We ran optB86b-vdW on r2SCAN geometries on Ag diffusion by exchange with a vacancy in intermetallic ScAl (#221) (on the Al sublattice, in a pair with one Al vacancy) (remark: the same calculation in r2SCAN missed its lab check; the whole cell distorts, so it may depend on the cell's size; an upper bound) and found that its activation energy of diffusion at a fixed vacancy concentration is 2.46 eV.
When Cd diffusion by exchange with a vacancy in molybdenum monophosphide (#187) (on the Mo sublattice, in a pair with one Mo vacancy) is calculated with optB86b-vdW on r2SCAN geometries (remark: the same calculation in r2SCAN missed its lab check; a structure wasn't relaxed in its final electronic state; a saddle isn't fully relaxed), the activation energy of diffusion at a fixed vacancy concentration is 3.63 eV.
When Ni diffusion by exchange with a vacancy in zirconium disilicide (#63) (on Zr's site, paired with a Zr vacancy, axes c < a < b) is calculated with PBEsol on r2SCAN geometries (remark: the same calculation in r2SCAN missed its lab check), the activation energy of diffusion at a fixed vacancy concentration is 3.39 eV.
We ran optB86b-vdW on r2SCAN geometries on Ga diffusion by exchange with a vacancy in niobium(IV) carbide (#225) (on the C sublattice, in a pair with one C vacancy) (remark: the same calculation in r2SCAN missed its lab check) and found that its activation energy of diffusion at a fixed vacancy concentration is 2.86 eV.
When Pd diffusion by exchange with a vacancy in iridium monosilicide (#62) (substitutional on the Si site, paired with a Si vacancy, b < a < c setting) is calculated with r2SCAN (remark: this method missed its lab check; an upper bound), the activation energy of diffusion at a fixed vacancy concentration is 0.31 eV.
When Ag diffusion by exchange with a vacancy in hafnium diboride (#191) (on the Hf sublattice, in a pair with one Hf vacancy) is calculated with PBEsol on r2SCAN geometries (remark: the same calculation in r2SCAN missed its lab check; may not be converged with the cell's size), the activation energy of diffusion at a fixed vacancy concentration is 5.23 eV.
We ran RPBE on r2SCAN geometries on Na migration by the vacancy mechanism in Ti2CN (I41/amd) (an ordered alloy, on Ti's site, paired with a vacancy of Ti) (remark: the same calculation in r2SCAN missed its lab check) and found that its activation energy of diffusion at a fixed vacancy concentration is 3.96 eV.
We ran optB86b-vdW on r2SCAN geometries on Zr diffusion by exchange with a vacancy in trinickel silicide (#221) (on the Ni sublattice, in a pair with one Ni vacancy) (remark: the same calculation in r2SCAN missed its lab check) and found that its activation energy of diffusion at a fixed vacancy concentration is 0.56 eV.
When Sn diffusion by exchange with a vacancy in niobium(III) nitride (#187) (on the N sublattice, in a pair with one N vacancy) is calculated with RPBE on r2SCAN geometries (remark: the same calculation in r2SCAN missed its lab check; an upper bound), the activation energy of diffusion at a fixed vacancy concentration is 3.08 eV.
When Y migration by the vacancy mechanism in RuAl (Pm-3m) (on Al's site, paired with a vacancy of Al) is calculated with RPBE on r2SCAN geometries (remark: the same calculation in r2SCAN missed its lab check; a structure wasn't relaxed in its final electronic state; an upper bound; the vacancy wasn't relaxed in its final electronic state), the activation energy of diffusion at a fixed vacancy concentration is 2.68 eV.
When Li migration by the vacancy mechanism in TiB2 (P6/mmm) (on Ti's site, paired with a vacancy of Ti) is calculated with PBEsol on r2SCAN geometries (remark: the same calculation in r2SCAN missed its lab check; may not be converged with the cell's size), the activation energy of diffusion at a fixed vacancy concentration is 5.52 eV.
We ran RPBE on r2SCAN geometries on Sn migration by the vacancy mechanism in HfC (Fm-3m) (on Hf's site, paired with a vacancy of Hf) (remark: the same calculation in r2SCAN missed its lab check; a lower resting form isn't counted; a lower path may be missing) and found that its activation energy of diffusion at a fixed vacancy concentration is 3.94 eV.
We ran RPBE on r2SCAN geometries on Ni diffusion by exchange with a vacancy in intermetallic IrAl (#221) (on the Ir sublattice, in a pair with one Ir vacancy) (remark: the same calculation in r2SCAN missed its lab check; may not be converged with the cell's size; an upper bound) and found that its activation energy of diffusion at a fixed vacancy concentration is 4.20 eV.
We ran PBEsol on r2SCAN geometries on Y diffusion by exchange with a vacancy in iridium(IV) oxide (#136) (on the Ir sublattice, in a pair with one Ir vacancy) (remark: the same calculation in r2SCAN missed its lab check; a structure wasn't relaxed in its final electronic state) and found that its activation energy of diffusion at a fixed vacancy concentration is 4.24 eV.
We ran optB86b-vdW on r2SCAN geometries on Cr migration by the vacancy mechanism in MoSi2 (I4/mmm) (on Mo's site, paired with a vacancy of Mo) (remark: the same calculation in r2SCAN missed its lab check; may not be converged with the cell's size; an upper bound) and found that its activation energy of diffusion at a fixed vacancy concentration is 5.88 eV.
When Os diffusion by exchange with a vacancy in tantalum disilicide (#180) (on the Ta sublattice, in a pair with one Ta vacancy) is calculated with RPBE on r2SCAN geometries (remark: the same calculation in r2SCAN missed its lab check; an upper bound), the activation energy of diffusion at a fixed vacancy concentration is 5.23 eV.